Computed values

r²SCAN+rVV10 run on bare W-terminated WC(0001), MoO2Cl2 adsorbed on a full inhibitor layer of (dimethylamino)trimethylsilane (bound by SiMe3(NMe2) → SiC4H12N* + CH3*; 1.1 per nm²), 0.88 nm² cell finished: shortest adsorbate–surface O–W distance (O of the adsorbate, W of the surface) = 2.05 Å, z-position of the precursor Mo relative to the top heavy atom of the undisturbed layer = -1.0 Å, adsorbate net charge from Bader analysis = -1.87 e
r²SCAN+rVV10 run on clean (110) surface of tungsten, bis(acetylacetonato)dioxomolybdenum adsorbed on a full inhibitor layer of bis(dimethylamino)dimethylsilane (bound by SiMe2(NMe2)2 → SiC4H12N* + C2H6N*; 1.3 per nm²), less one molecule per cell,, 1.48 nm² cell finished: shortest adsorbate–surface O–W distance (O of the adsorbate, W of the surface) = 2.02 Å, shortest adsorbate–surface Mo–W distance (Mo of the adsorbate, W of the surface) = 2.66 Å, z-position of the precursor Mo relative to the top heavy atom of the undisturbed layer = -1.4 Å, adsorbate net charge from Bader analysis = -2.96 e
r²SCAN+rVV10 run on amorphous WO3 surface bearing 4.1 OH groups per square nanometer, a model of the native oxide on W metal, tricarbonyl(trimethylenemethane)ruthenium adsorbed on a full inhibitor layer of 3-hexyne (bound by hexyne + H* → C6H11*; 2.7 per nm²), less one molecule per cell,, 1.46 nm² cell (remark: one patch of a glass that a learned potential made) finished: shortest adsorbate–surface O–W distance (O of the adsorbate, W of the surface) = 3.34 Å, z-position of the precursor Ru relative to the top heavy atom of the undisturbed layer = 0.1 Å, adsorbate net charge from Bader analysis = -0.01 e